{"formula": "Pd₃Rh", "sg": "Pm3̄m", "xc": "PBEsol", "speed of sound (longitudinal, polycrystalline) [km/s]": 5.185, "polycrystalline shear wave velocity [km/s]": 2.526, "Debye temperature derived from elastic moduli [K]": 348.5}